According to transition-state theory on r2SCAN+rVV10, the reaction MoO2Cl2 → MoO2Cl* + Cl* on F-terminated amorphous HfO₂ (6.7 F nm⁻²) (A = 1.19 nm², P = 10 Pa) (remark: this method missed its lab check on sticking probabilities; includes a rearrangement of the surface; one patch of a glass that a learned potential made; the slab has a lower form; with estimated vibrations) has a log10 of the prefactor of the reaction from the adsorbed state in s⁻¹ (250 °C) of 12.9 and a log10 of the rate constant of the reaction from the adsorbed state in s⁻¹ (250 °C) of 0.3.